Computed values

Within r2SCAN, monoclinic AlMgF5 in C2/c is found to have a volume of 11.2 Å³/atom.
tetragonal Zn2PdMg in I4/mmm was studied in r2SCAN, where its volume equals 14.8 Å³/atom.